First-principles data

* Si/Ge heterojunction on a (110) Si$_{0.96}$Ge$_{0.04}$ substrate: HSE06+SOC electron barrier from the first layer into the second 0.177 eV, hole barrier from the first layer into the second -1.08 eV, theoretical first layer's gap 1.11 eV, theoretical second layer's gap 0.214 eV [experiment: the interface of Ge with Si: conduction band offset 0.16 eV (Si's edge is the higher, average over several interfaces, amorphous or crystalline overlayers, photoemission), valence band offset 0.78 eV (in size, unstrained, derived from SiGe alloy core levels assumed as reference, spatially resolved EELS)]
* β-Al$_{0.25}$In$_{0.25}$Ga$_{1.5}$O$_3$/β-Al$_{1.25}$In$_{0.25}$Ga$_{0.5}$O$_3$ heterojunction on a ($\bar{2}$01) β-Al$_{0.5}$Ga$_{1.5}$O$_3$ substrate: a dielectric-dependent hybrid+SOC electron barrier from the first layer into the second 0.664 eV, theoretical first layer's gap 5.12 eV, theoretical second layer's gap 6.02 eV
* GaAs0.8125P0.1875/In0.5Ga0.5As0.1875P0.8125 on GaAs(001): HSE06+SOC electron barrier from the first layer into the second -0.0288 eV, hole barrier from the first layer into the second 0.264 eV, theoretical first layer's gap 1.46 eV, theoretical second layer's gap 1.69 eV
* Al$_x$Ga$_{1-x}$As (x = 0.125)/Al$_x$Ga$_{1-x}$As (x = 0.5) heterojunction on a (001) GaAs substrate: HSE06+SOC electron barrier from the first layer into the second 0.300 eV, hole barrier from the first layer into the second 0.217 eV, theoretical first layer's gap 1.44 eV, theoretical second layer's gap 1.96 eV
* In$_x$Ga$_{1-x}$As (x = 0.375)/AlAs$_{1-x}$P$_x$ (x = 0.375) heterojunction on a (001) In$_{0.125}$Ga$_{0.875}$As substrate: HSE06+SOC electron barrier from the first layer into the second 0.304 eV, hole barrier from the first layer into the second 0.747 eV, theoretical first layer's gap 0.792 eV, theoretical second layer's gap 1.84 eV
* In$_{0.125}$Ga$_{0.875}$As$_{0.1875}$Sb$_{0.8125}$/Al$_{0.5}$Ga$_{0.5}$As$_{0.25}$Sb$_{0.75}$ heterojunction on a (001) GaSb substrate: HSE06+SOC electron barrier from the first layer into the second 0.504 eV, hole barrier from the first layer into the second 0.218 eV, theoretical first layer's gap 0.355 eV, theoretical second layer's gap 1.08 eV
* In$_x$Ga$_{1-x}$As (x = 0.8125)/In$_{0.5625}$Ga$_{0.4375}$As$_{0.8125}$Sb$_{0.1875}$ heterojunction on a (001) In$_{0.75}$Al$_{0.25}$As substrate: HSE06+SOC electron barrier from the first layer into the second 0.0822 eV, hole barrier from the first layer into the second -0.168 eV, theoretical first layer's gap 0.406 eV, theoretical second layer's gap 0.320 eV
* In$_x$Ga$_{1-x}$As (x = 0.0625)/In$_x$Al$_{1-x}$P (x = 0.1875) heterojunction on a (001) GaAs substrate: HSE06+SOC electron barrier from the first layer into the second -0.0508 eV, hole barrier from the first layer into the second 0.898 eV, theoretical first layer's gap 1.19 eV, theoretical second layer's gap 2.04 eV
* Ge/Si$_{1-x}$Ge$_x$ (x = 0.5625) heterojunction on a (001) Si$_{0.1875}$Ge$_{0.8125}$ substrate: HSE06+SOC electron barrier from the first layer into the second -0.240 eV, hole barrier from the first layer into the second 0.350 eV, theoretical first layer's gap 0.710 eV, theoretical second layer's gap 0.819 eV
* InAs/In0.0625Al0.5625Ga0.375As0.25Sb0.75 on InP(001): HSE06+SOC electron barrier from the first layer into the second 1.14 eV, hole barrier from the first layer into the second -0.296 eV, theoretical first layer's gap 0.319 eV, theoretical second layer's gap 1.17 eV
* In$_x$Ga$_{1-x}$As (x = 0.4375)/Al$_{0.5}$Ga$_{0.5}$As$_{0.625}$Sb$_{0.375}$ heterojunction on a (001) In$_{0.4375}$Ga$_{0.5625}$As substrate: HSE06+SOC electron barrier from the first layer into the second 0.861 eV, hole barrier from the first layer into the second -0.0983 eV, theoretical first layer's gap 0.710 eV, theoretical second layer's gap 1.47 eV
* In0.1875Ga0.8125As0.6875Sb0.3125/In0.1875Al0.5625Ga0.25As0.375Sb0.625 on InP(001): HSE06+SOC electron barrier from the first layer into the second 0.775 eV, hole barrier from the first layer into the second -0.0651 eV, theoretical first layer's gap 0.569 eV, theoretical second layer's gap 1.28 eV